Computed values

gas-phase dissociative ionization e⁻ + Al(tBu) → Al⁺ + tBu + 2 e⁻ by B2GP-PLYP-D3(BJ)//ωB97X-D3(BJ) (remark: not checked against measurements) => thermochemical onset at 0 K 8.32 eV
gas-phase ion-pair formation e⁻ + EtCpH → C7H9⁺ (SMILES C[CH]C1=CC=CC1) + H⁻ + e⁻, parent molecule: 1-ethylcyclopentadiene by CCSD(T)//ωB97X-D3(BJ) (remark: not checked against measurements) => thermochemical onset at 0 K 9.30 eV
gas-phase reaction e + SnH2(NH3) → SnH2⁺ + NH3 + 2e (dissociative ionization, cation as a weakly bound fragment complex) by PBE0-D3(BJ)//ωB97X-D3(BJ) (remark: not checked against measurements) => thermochemical onset at 0 K 8.60 eV
reaction BaI2(g) + e⁻ → BaI⁺(g) + I(g) + 2e⁻ by PBE0-D3(BJ)//ωB97X-D3(BJ) (remark: not checked against measurements) => thermochemical onset at 0 K 8.79 eV
gas-phase dissociative ionization e⁻ + AlMe(PH3) → AlMe⁺ + PH3 + 2 e⁻ by B2GP-PLYP-D3(BJ)//ωB97X-D3(BJ) (remark: not checked against measurements) => thermochemical onset at 0 K 7.80 eV
gas-phase ion-pair formation e⁻ + Mo(cod)(CO)3 → Mo(CO)3⁻ + cod⁺ + e⁻, cod: 1,5-cyclooctadiene by ωB97M-V//ωB97X-D3(BJ) (remark: not checked against measurements) => thermochemical onset at 0 K 9.76 eV
gas-phase dissociative electron attachment e⁻ + GeH3Me → GeH3 + CH3⁻ by CCSD(T)//ωB97X-D3(BJ) (remark: not checked against measurements) => thermochemical onset at 0 K 3.27 eV
the gas-phase dissociative ionization e⁻ + GeF4(NMe3) → GeF4⁺ + NMe3 + 2 e⁻ by r2SCAN-D4//ωB97X-D3(BJ) (remark: not checked against measurements) => thermochemical onset at 0 K 15.33 eV
gas-phase ion-pair formation e⁻ + SiH2(iBu) → SiH2⁻ + iBu⁺ (rearranged) + e⁻ by PBE0-D3(BJ)//ωB97X-D3(BJ) (remark: not checked against measurements) => thermochemical onset at 0 K 7.98 eV
gas-phase dissociative ionization e⁻ + AsH2Ph → AsH2 + Ph⁺ + 2 e⁻ by PBE0-D3(BJ)//ωB97X-D3(BJ) (remark: not checked against measurements) => thermochemical onset at 0 K 11.30 eV
gas-phase dissociative ionization e⁻ + ZnCl(hmds) → Zn(hmds)⁺ + Cl + 2 e⁻, hmds: bis(trimethylsilyl)amido by r2SCAN-D4//ωB97X-D3(BJ) (remark: not checked against measurements) => thermochemical onset at 0 K 11.89 eV
gas-phase dissociative electron attachment e⁻ + iPrNH2 → CH3CHNH2 + CH3⁻, parent molecule: isopropylamine by B2GP-PLYP-D3(BJ)//ωB97X-D3(BJ) (remark: not checked against measurements) => thermochemical onset at 0 K 3.42 eV
gas-phase ion-pair formation e⁻ + InMe3(NMe3) → InMe2(NMe3)⁺ + CH3⁻ + e⁻ by PBE0-D3(BJ)//ωB97X-D3(BJ) (remark: not checked against measurements) => thermochemical onset at 0 K 7.71 eV
the gas-phase ion-pair formation e⁻ + AlMe2(OPh) → AlMe2⁺ + OPh⁻ + e⁻ by r2SCAN-D4//ωB97X-D3(BJ) (remark: not checked against measurements) => thermochemical onset at 0 K 8.23 eV
O⁺ fragment ion production via e⁻ + Nb(O)H2 → NbH2 + O⁺ + 2e⁻ in the gas phase by CCSD(T)//ωB97X-D3(BJ) (remark: not checked against measurements; some of this molecule's thresholds have a large triples correction) => thermochemical onset at 0 K 21.46 eV
gas-phase dipolar dissociation e⁻ + Si2H5 → SiH2⁻ + SiH3⁺ + e⁻ by PBE0-D3(BJ)//ωB97X-D3(BJ) (remark: not checked against measurements) => thermochemical onset at 0 K 9.58 eV
gas-phase dissociative ionization e⁻ + As(OEt)2 → As(OEt)⁺ + OEt + 2 e⁻ by r2SCAN-D4//ωB97X-D3(BJ) (remark: not checked against measurements; a structure keeps a stray imaginary mode) => thermochemical onset at 0 K 10.72 eV
gas-phase dissociative electron attachment e⁻ + GaMe(OSiH3) → Ga(OSiH3)⁻ + CH3 by B2GP-PLYP-D3(BJ)//ωB97X-D3(BJ) (remark: not checked against measurements) => thermochemical onset at 0 K 0.83 eV
the gas-phase dissociative ionization e⁻ + TaO(NH2)3 → Ta(NH2)3 + O⁺ + 2 e⁻ by r2SCAN-D4//ωB97X-D3(BJ) (remark: not checked against measurements) => thermochemical onset at 0 K 22.34 eV
the gas-phase dissociative electron attachment e⁻ + HNMe2 → NHMe + CH3⁻, parent molecule: dimethylamine by ωB97M-V//ωB97X-D3(BJ) (remark: not checked against measurements) => thermochemical onset at 0 K 3.38 eV
gas-phase dissociative ionization e⁻ + As(OMe)2 → As(OMe) + OCH3⁺ (rearranged) + 2 e⁻ by B2GP-PLYP-D3(BJ)//ωB97X-D3(BJ) (remark: not checked against measurements) => thermochemical onset at 0 K 10.21 eV
reaction HCOOH(g) + e⁻ → HOCH⁺(g) + O(g) + 2e⁻, parent molecule: formic acid by PBE0-D3(BJ)//ωB97X-D3(BJ) => thermochemical onset at 0 K 16.31 eV
gas-phase ion-pair dissociation e⁻ + PtBr(CO)2 → Pt(CO)2⁺ + Br⁻ + e⁻ by PBE0-D3(BJ)//ωB97X-D3(BJ) (remark: not checked against measurements) => thermochemical onset at 0 K 7.47 eV
H⁺ fragment ion production via e⁻ + SiHCl → SiCl + H⁺ + 2e⁻ in the gas phase by B2GP-PLYP-D3(BJ)//ωB97X-D3(BJ) (remark: not checked against measurements) => thermochemical onset at 0 K 16.58 eV
gas-phase ion-pair dissociation e⁻ + WCl5(NCO) → WCl4(NCO)⁺ + Cl⁻ + e⁻ by B2GP-PLYP-D3(BJ)//ωB97X-D3(BJ) (remark: not checked against measurements) => thermochemical onset at 0 K 7.03 eV
gas-phase dissociative ionization e⁻ + C6H5Cl → C6H4Cl⁺ (SMILES Clc1[c]cccc1) + H + 2 e⁻, parent molecule: chlorobenzene by B2GP-PLYP-D3(BJ)//ωB97X-D3(BJ) (remark: this method's mean absolute error is over its lab check's limit) => thermochemical onset at 0 K 13.47 eV
O⁻ production from gas-phase OF by electron attachment with F atom loss by PBE0-D3(BJ)//ωB97X-D3(BJ) (remark: not checked against measurements) => thermochemical onset at 0 K 0.91 eV
F⁻ production by DEA to gas-phase SF4Cl with SF3Cl as the neutral fragment by CCSD(T)//ωB97X-D3(BJ) (remark: not checked against measurements) => thermochemical onset at 0 K -1.53 eV
the gas-phase dissociative ionization e⁻ + Si(CH2SiMe3)Cl3 → Si(CH2SiMe3)Cl2⁺ + Cl + 2 e⁻ by r2SCAN-D4//ωB97X-D3(BJ) (remark: not checked against measurements) => thermochemical onset at 0 K 11.41 eV
F⁻ production by DEA to gas-phase CFClBr with CClBr as the neutral fragment by r2SCAN-D4//ωB97X-D3(BJ) (remark: not checked against measurements) => thermochemical onset at 0 K 1.12 eV
gas-phase dissociative ionization e⁻ + Mo(iPrCp) → Mo⁺ + iPrCp + 2 e⁻ by r2SCAN-D4//ωB97X-D3(BJ) (remark: not checked against measurements) => thermochemical onset at 0 K 9.50 eV
the gas-phase dissociative electron attachment e⁻ + GeClI2 → GeClI + I⁻ by ωB97M-V//ωB97X-D3(BJ) (remark: not checked against measurements) => thermochemical onset at 0 K -2.10 eV